Calculated properties

With r2SCAN + T-matrix and Boltzmann transport, we obtain for interstitial O in zinc-blende AlAs (F-43m) (neutral, 1e20 defects/cm³) (remark: this method missed its lab check; rough, as an atom is too loosely held to be harmonic) a phonon thermal conductivity at 300 K with mean free paths limited to 20 nm by boundary scattering of 7.39 W m⁻¹ K⁻¹, a phonon thermal conductivity at 300 K with mean free paths limited to 100 nm by boundary scattering of 16.2 W m⁻¹ K⁻¹ and a phonon thermal conductivity at 300 K with mean free paths limited to 1000 nm by boundary scattering of 30.2 W m⁻¹ K⁻¹.
With optB88-vdW//rev-vdW-DF2, we obtain for the reaction AlH(CH3)2* → AlH(CH3)* + CH3* on Al/Ni-terminated NiAl(110) precovered with 8.5 CO per nm² (0.94 nm² cell) (remark: the same calculation in rev-vdW-DF2 missed its lab check on clean surfaces' barriers; any barrier to entering the layer is left out) a saddle-point energy with respect to the gaseous reactant of -0.47 eV.
With B3LYP-D4/C-PCM, we obtain for the splitting of the SiHF-Si bond by H2O at a (100)-type edge atom of a water-solvated ten-atom silicon cage with dangling bonds saturated by hydrogen (3 further explicit waters, in pure water, associative path) (remark: this method missed its lab check) a free energy difference at 25 °C between the two points that fix the ωB97M-V barrier (upper minus lower) of 93.3 kJ/mol.
With a collision-limit estimate on r2SCAN-D4//PBE0-D3(BJ), we obtain for the gas-phase reaction Si3H8 → SiH(SiH3)2 + H (remark: not checked against measurements) a log10 of an upper bound on the high-pressure rate constant in s⁻¹ at 200 °C of -20.8, a log10 of an upper bound on the high-pressure rate constant in s⁻¹ at 300 °C of -14.2 and a log10 of an upper bound on the high-pressure rate constant in s⁻¹ at 400 °C of -9.6.
Calculations on MoOI4(ads) → MoI4(ads) + O(ads) on hexagonal MoSi2(10-11) (Si termination) with r2SCAN+rVV10//rev-vdW-DF2 (remark: the same calculation in rev-vdW-DF2 missed its lab check; the saddle has no imaginary mode on a rigid slab; further bonds break past the saddle) yield a reaction barrier measured from the adsorbed reactant of 0.28 eV and a saddle-point energy with respect to the gaseous reactant of -4.11 eV.
With r2SCAN + Landauer transport, we obtain for H at the (11-23)[1-100] symmetric tilt grain boundary in hcp Ru (interstitial, 3.63 solute atoms per nm²) (remark: this method missed its lab check on pure metals' clean boundaries; the solute changed the boundary's structure; may not be converged) a segregation-induced change in GB specific resistance of -0.051 fΩ m², an AR of 0.598 fΩ m², an average electron reflection coefficient of 51.0 % and a Landauer conductance per unit area of 0.8530 ×10¹⁵ S/m².
With rev-vdW-DF2, we obtain for the reaction Al(C2H5)2I* → Al(C2H5)2* + I* on Al-terminated Al3Ti(110) a stretched Al-I bond length in the TS geometry (bond breaking) of 3.13 Å, a magnitude of the imaginary frequency at the transition state in the rigid-slab approximation of 14 cm^-1, a total net Bader charge of the adsorbed species in the TS geometry of -0.76 e and a ΔZPE‡ (forward) of 0.01 eV.
With HSE06 on r2SCAN+rVV10 geometries, we obtain for B3-type ZnO with Mg at 16.7% cation-site occupancy (stress-free, one quasi-random Zn40Mg8O48 cell) (remark: not checked against measurements) a relative energy with respect to the wurtzite phase of 27.9 meV per formula unit.
With r2SCAN + T-matrix and Boltzmann transport, we obtain for an oxygen-for-arsenic substitution (O_As) in zincblende gallium arsenide (F-43m) (neutral, 1 unpaired electron, O relaxed off the site) (remark: this method missed its lab check; leaves out scattering by the defect's spin or reorientation) a critical defect density n_c for a 10% loss of lattice thermal conductivity (LTC) at 300 K of 5.9e+18 cm^-3 and a critical defect density n_c for a 50% loss of lattice thermal conductivity (LTC) at 300 K of 9.1e+19 cm^-3.
With LAK on r2SCAN geometries, we obtain for an O atom (bonded to 3 In and 1 Ga; 3.29 Å from the defect) at interstitial H (charge +1; as a hydroxyl; nearest metals Zn at 2.4 Å, Zn at 2.5 Å, In at 2.7 Å, Ga at 2.7 Å and Zn at 2.8 Å) in a-InGaZnO4 (cooling rate 3 K/ps) (remark: such values missed their lab check; a learned potential made the glass; includes a lasting rearrangement of the glass) a ¹⁷O C_Q of -2.51 MHz.
Calculations on CO adsorbed on monolayer WSe2 (freestanding) (coverage 0.66 per nm², intact) with r2SCAN+rVV10 yield a total Bader charge summed over the adsorbate atoms, net of nuclear charge of -0.01 e and a vacuum level shift ΔE_vac due to adsorption of 0.00 eV.
With ωB97M-V//ωB97X-D3(BJ), we obtain for the gas-phase ion-pair formation e⁻ + AuMe3 → AuMe2⁻ + CH3⁺ + e⁻ (remark: not checked against measurements) a thermochemical onset at 0 K of 8.76 eV.
With DFT-PBEsol, we obtain for HfO2 in space group Pca2₁ (No. 29) ((011) film at -2% biaxial strain) (remark: not checked against measurements) a calculated E_gap of 4.4 eV.
With r2SCAN+rVV10, we obtain for a tin-for-selenium substitution (Sn_Se) in wurtzite cadmium selenide (remark: the spin is unsure) a number of unpaired electrons in the +4 charge state of 0.0, a number of unpaired electrons in the +2 charge state of 0.0, a number of unpaired electrons in the +1 charge state of 3, a number of unpaired electrons in the 0 charge state of 2, a number of unpaired electrons in the -1 charge state of 1 and a Sn local moment for q = +1 (PAW sphere) of 0.79 Bohr magnetons.
Calculations on the Mo3Si(110) slab containing one Si_Mo antisite defect 1.5 Å from its Si-terminated surface (Si relaxes off the site) with RPBE on rescaled rev-vdW-DF2 geometries (remark: the same calculation in rev-vdW-DF2 missed its lab check on pure metals) yield a formation energy of substitutional Si on the Mo site (referenced to the elemental solids) of 0.44 eV and an E_segr from a like site at 4.1 Å depth to this site (negative if exothermic) of -0.57 eV.
With r2SCAN+rVV10, we obtain for the reaction 2 Bi (top layer) → Bi2(g) + a dimer vacancy (desorption of a group V dimer) at the two atoms of one dimer (bare Bi and bare Bi) on clean Si(001)-2×1, strained by +3.0% in its plane, with its top layer of Bi (2.51 nm² cell) (remark: not checked against measurements; for the first to leave a perfect terrace; no saddle was found) an activation energy E_a of 5.00 eV.
Calculations on an MFM capacitor at 0 V (ferroelectric: tetragonal P4mm PbTiO3 (001), both electrodes: Pt (001)) (17 cation planes thick, ending in PbO, fcc Pt strained to fit the film, abrupt single-domain model) with r2SCAN+rVV10 (remark: not checked against measurements) yield a normal component of the zero-field polarisation for the structure at the film's mid-thickness of 89.0 μC cm⁻², an electric flux density at the center of the film of 88.2 μC cm⁻², an out-of-plane strain at the film centre with respect to bulk constrained to the same in-plane lattice of -0.3 % and a mean out-of-plane polar cation–anion displacement δ_z in the bulk crystal of 0.41 Å.
With B2GP-PLYP-D3(BJ)//ωB97X-D3(BJ), we obtain for the gas-phase ion-pair formation e⁻ + GeCl2(NEt2) → GeCl2⁻ + NEt2⁺ (rearranged) + e⁻ (remark: not checked against measurements) a thermochemical onset at 0 K of 4.96 eV.
Calculations on an Al atom (bonded to 3 Cl, and to O of the surface) of intact adsorbed AlCl3 on amorphous SiO2 with 4.1 Si-CH3 groups/nm² (coverage 0.69 per nm²) with r2SCAN ΔSCF on r2SCAN+rVV10 geometries (remark: its lab check passed, but had no case like this; one small patch, and a learned potential made the glass; its calibration, in a metal, may not carry over) yield an Al 2p3/2 BE (vs. E_vac of the adsorbate-free surface, one-point calibration to experiment) of 80.12 eV.
Calculations on one Ne atom in HfSiO4 glass (at one cell's bottleneck, in a ring of 2 Hf, 4 Si and 6 O atoms, centred 1.85 Å from the nearest atom of the undisturbed glass, closest contact Ne to O 2.29 Å) with r2SCAN on r2SCAN+rVV10 geometries (remark: not checked against measurements; a learned potential made the glass) yield an E_a for permeation (highest transition state on the easiest route through the glass vs. the free gas) of 0.93 eV and a percolation barrier for diffusion through the glass, measured from the deepest site of 0.95 eV.
With DFT-PBEsol, we obtain for the band of the antisymmetric Hf-Cl stretch of Cl bonded to Hf (one mode per cell) at the reacting site after the step O-H* + HfCl4 → O-HfCl3* + HCl on Si(100)-(2×1), with one OH and one H on each dimer, and every OH on the same side of the row (1.2 nm² cell) (remark: not checked against measurements; the product may have lower forms; less sure, as it couples to atoms that were held; rough, from few k-points) a per-cell infrared absorption intensity summed over x and y in the surface plane of 15 km/mol.
Calculations on a C atom (in C6H16NSi; bonded to 3 H and C; one of 4 alike) of reacted SiH3(NiPr2) (split into C6H16NSi (on O) and H (on Mo)) on Mo(110)-(2×1) with 0.5 ML of O in threefold hollow sites (coverage 0.89 per nm²) with RPBE ΔSCF on r2SCAN+rVV10 geometries (remark: its lab check passed, but had no case like this; other products may be lower; the hole is probably overscreened in this small cell) yield a C 1s core-level binding energy (CLBE, Fermi-level reference, aligned to one measured peak) of 285.37 eV.
Calculations on a polar o-phase (Pca21) ZrO2 (010) film with 6 layers of metal ions and vacuum on both sides (polar axis c, with 2 H2O taken up on each face per 27 Å² cell) with r2SCAN+rVV10 (remark: not checked against measurements) yield a normalised mid-film polar displacement δ/δ_bulk along the bulk displacement direction of 109 %, an in-plane polar displacement of cations relative to anions at the film centre (magnitude) of 0.316 Å and a magnitude of the out-of-plane cation off-centering relative to the anions at the slab center of 0.000 Å.
With r2SCAN with HSE06 band edges, we obtain for Cr on Al's site in wurtzite AlN (P63mc) (remark: this method missed its lab check) a q_min (lowest stable charge state) of -2 e.
With DLPNO-CCSD(T)/CBS//B3LYP-D4 plus ωB97M-V/SMD solvation, we obtain for the Si-F cleavage reaction between the OH⁻ anion and halogen-etched silicon in aqueous media (cluster model: Si(SiH3)3-F) (2 further explicit waters, etchant at 1 mol/L, associative path) (remark: this method missed its lab check; no saddle was found, so a constrained structure stands in for it; in ωB97M-V/SMD it lies below a neighboring minimum, so is no barrier from that side) a Gibbs free energy of the first transition state (Si-O bond formation and H transfer) relative to the separated reactants at 25 °C of 36.7 kJ/mol.
With RPBE, we obtain for the Σ51 (117)[1-10] symmetric tilt coincidence site lattice boundary in fcc Al (remark: not checked against measurements; the cut leaves faces that lie above the crystal's plain ones) a W_sep of 1.41 J/m².
With DFT-r2SCAN, we obtain for cleavage fracture on a (111) plane decorated with Li_Cu substitutional defects in Cu (copper) (Fm-3m) (4.52 Li per nm² or 1 per 4 primitive cells of the plane, neutral cell, cut between atomic planes 2.06 Å apart) a decohesion stress at 2.2 Å opening without atomic relaxation of 4.18 GPa.
With DFT-r2SCAN, we obtain for silicon-doped tetragonal-phase HfO2 (P42/nmc), doping level 6.25% of cation sites (clamped to the polar phase's (001) plane at -2% biaxial strain, in its own lowest orientation, one quasi-random Hf30Si2O64 cell) (remark: not checked against measurements; the tetragonal cell is distorted, and is tetragonal only on average) an average high-frequency dielectric constant ε_∞ of 4.57.
With DFT (LDA), we obtain for P21/c-Hf0.5Zr0.5O2 (clamped to the polar phase's (111) plane at -2% biaxial strain, in its own lowest orientation, one quasi-random Hf16Zr16O64 cell) (remark: not checked against measurements; the monoclinic phase is strongly distorted) a smallest pseudocubic lattice constant of 4.996 Å, an intermediate pseudo-cubic cell parameter of 5.113 Å and a longest pseudocubic lattice parameter of 5.293 Å.
Calculations on a magnesium-for-boron substitution (Mg_B) in zincblende boron arsenide (charge -1, no free-carrier scattering, 1e20 defects/cm³) with r2SCAN + T-matrix and Boltzmann transport (remark: this method missed its lab check on dopants that give free carriers) yield a lattice thermal conductivity at 300 K with defect scattering from the mass difference only of 1010 W m⁻¹ K⁻¹ and a lattice thermal conductivity at 300 K with defect scattering from force-constant changes only of 133 W m⁻¹ K⁻¹.
With HSE06 on r2SCAN geometries, we obtain for an O atom (bonded to 1 In and 2 Zn at 1.92 to 2.02 Å) in non-crystalline In–Ga–Zn oxide with [In]:[Ga]:[Zn] = 1:1:2 (defect-free, quenched sample 5) (remark: such values missed their lab check; a learned potential made the glass) a ¹⁷O C_Q of 4.22 MHz.
Calculations on the reaction Si-H + HF → Si-F + H2 of one molecule with one Si-H bond in hydrogenated amorphous silicon nitride (SiN:H) with 20% H (modelled as Si44N62H26) (at one 1.47 Å bond picked as typical, with the attacked Si bonded to H at 1.47, N at 1.74, N at 1.75 and N at 1.77 Å, and the leaving H to 1 Si) with PBE0-D3(BJ) on r2SCAN+rVV10 geometries (remark: not checked against measurements; the glass is a bond-switching model) yield an encounter complex energy relative to the infinitely separated molecule and glass of -0.68 eV.